{"compound": "amorphous In-Ga-Zn oxide (In:Ga:Zn = 2:1:3)", "system": "O atom (bonded to 3 In and 1 Zn; 3.76 Å from the defect) (the higher in shift of 2 such) at interstitial H (charge -1; as a hydroxyl; nearest metals Zn at 2.3 Å, Zn at 2.4 Å, Ga at 2.7 Å, Zn at 2.9 Å and Ga at 3.0 Å)", "method": "DFT (r2SCAN)", "remark": "not checked against measurements; a learned potential made the glass; it may ionize in a larger cell; metals trap two of the electrons, and in HSE06 such forms are almost never as stable as charge +1; without the cell's charged background, about 0.2 eV higher per unit of positive charge; with the core hole its sign may differ", "O 1s XPS binding energy shift (initial-state approximation) referenced to the mean of all O sites in the defect-free film [eV]": -0.34, "O 1s BE shift (initial state only, same atom, defective minus pristine) [eV]": -0.03}
{"compound": "am-Ga2O3", "system": "O atom (bonded to 3 Ga; 2.86 Å from the defect) (the higher in shift of 2 such) at interstitial H (charge +1; as a hydroxyl; nearest metals Ga at 2.5 Å, Ga at 2.5 Å, Ga at 2.8 Å, Ga at 2.9 Å and Ga at 3.2 Å)", "method": "DFT (r2SCAN)", "remark": "not checked against measurements; a learned potential made the glass; includes a lasting rearrangement of the glass; without the cell's charged background, about 0.2 eV higher per unit of positive charge; with the core hole its sign may differ", "O 1s XPS binding energy shift (initial-state approximation) referenced to the mean of all O sites in the defect-free film [eV]": 0.41, "O 1s BE shift (initial state only, same atom, defective minus pristine) [eV]": 0.07}
{"compound": "amorphous Ga-Zn oxide (Ga:Zn = 5:1)", "system": "O atom (bonded to 3 Ga; 3.07 Å from the defect) at an O vacancy (charge +2; the missing O was bonded to 2 Ga and 1 Zn; nearest metals Ga at 1.6 Å, Ga at 2.4 Å, Zn at 2.8 Å, Ga at 3.4 Å and Ga at 3.6 Å)", "method": "DFT (r2SCAN)", "remark": "not checked against measurements; a learned potential made the glass; without the cell's charged background, about 0.2 eV higher per unit of positive charge; with the core hole its sign may differ", "O 1s XPS binding energy shift (initial-state approximation) referenced to the mean of all O sites in the defect-free film [eV]": 0.20, "O 1s BE shift (initial state only, same atom, defective minus pristine) [eV]": 0.31}
{"compound": "amorphous indium gallium zinc oxide with an atomic ratio of In:Ga:Zn = 2:1:1", "system": "O atom (bonded to 1 In and 2 Ga; 3.79 Å from the defect) at interstitial H (charge +1; as a hydroxyl; nearest metals Ga at 2.4 Å, Ga at 2.6 Å, Ga at 2.8 Å, In at 3.1 Å and Zn at 3.1 Å)", "method": "DFT (r2SCAN)", "remark": "not checked against measurements; a learned potential made the glass; without the cell's charged background, about 0.2 eV higher per unit of positive charge; with the core hole its sign may differ", "O 1s XPS binding energy shift (initial-state approximation) referenced to the mean of all O sites in the defect-free film [eV]": 0.49, "O 1s BE shift (initial state only, same atom, defective minus pristine) [eV]": 0.27}
{"compound": "a-InZnO (In:Zn = 1:3)", "system": "O atom (bonded to 2 In and 3 Zn; to 2 In and 2 Zn without the defect; 3.81 Å from the defect) at an O vacancy with one H 2.1 Å away (charge -1; as H on metal; the missing O was bonded to 2 In and 2 Zn; the metals nearest to the vacant site are Zn at 1.7 Å, In at 2.0 Å, Zn at 2.3 Å, In at 2.6 Å and Zn at 2.6 Å)", "method": "DFT (r2SCAN)", "remark": "not checked against measurements; a learned potential made the glass; it may ionize in a larger cell; metals trap two of the electrons, and in HSE06 such forms are almost never as stable as charge +1; without the cell's charged background, about 0.2 eV higher per unit of positive charge; with the core hole its sign may differ", "O 1s XPS binding energy shift (initial-state approximation) referenced to the mean of all O sites in the defect-free film [eV]": 0.50, "O 1s BE shift (initial state only, same atom, defective minus pristine) [eV]": 0.10}
{"compound": "amorphous In-Ga oxide (In:Ga = 1:1)", "system": "O atom (bonded to 1 In and 2 Ga; 3.94 Å from the defect) at interstitial H (charge -1; as H on metal; nearest metals Ga at 1.5 Å, Ga at 1.7 Å, Ga at 2.9 Å, In at 3.0 Å and In at 3.3 Å)", "method": "DFT (r2SCAN)", "remark": "not checked against measurements; a learned potential made the glass; usually not the lowest form at this charge; without the cell's charged background, about 0.2 eV higher per unit of positive charge; with the core hole its sign may differ", "O 1s XPS binding energy shift (initial-state approximation) referenced to the mean of all O sites in the defect-free film [eV]": 0.13, "O 1s BE shift (initial state only, same atom, defective minus pristine) [eV]": 0.12}
{"compound": "a-InZnO (In:Zn = 1:2)", "system": "O atom (bonded to 4 Zn; 3.39 Å from the defect) at interstitial H (charge -1; as a hydroxyl; nearest metals Zn at 2.4 Å, Zn at 2.5 Å, Zn at 2.5 Å, Zn at 2.5 Å and In at 3.1 Å)", "method": "DFT (r2SCAN)", "remark": "not checked against measurements; a learned potential made the glass; it may ionize in a larger cell; metals trap two of the electrons, and in HSE06 such forms are almost never as stable as charge +1; includes a lasting rearrangement of the glass; without the cell's charged background, about 0.2 eV higher per unit of positive charge; with the core hole its sign may differ", "O 1s XPS binding energy shift (initial-state approximation) referenced to the mean of all O sites in the defect-free film [eV]": -0.01, "O 1s BE shift (initial state only, same atom, defective minus pristine) [eV]": 0.02}
{"compound": "amorphous indium gallium zinc oxide with an atomic ratio of In:Ga:Zn = 1:3:2", "system": "O atom (neighbours Ga at 1.80 Å (which has 5 O), Zn at 2.00 Å (5 O), In at 2.12 Å (5 O); 3.04 Å from the defect) at an O vacancy (charge +2; the missing O was bonded to 2 Ga and 1 Zn; nearest metals Ga at 1.9 Å, Zn at 2.1 Å, Ga at 2.6 Å, Ga at 3.2 Å and Zn at 3.3 Å)", "method": "DFT (r2SCAN)", "remark": "not checked against measurements; a learned potential made the glass; without the cell's charged background, about 0.2 eV higher per unit of positive charge; with the core hole its sign may differ", "O 1s XPS binding energy shift (initial-state approximation) referenced to the mean of all O sites in the defect-free film [eV]": -0.07, "O 1s BE shift (initial state only, same atom, defective minus pristine) [eV]": -0.80}